Simulation summary

Compound; Symmetry; System; Theory; Result
Sr2AuN(11-20) surface; R-3m; 3.8 Å thick film; DFT-PBEsol; ionization potential (IP) 2.73 eV
VNi3(100) surface; Pmmn; 4.0 Å thick film; DFT-HSE06; work function Φ 5.01 eV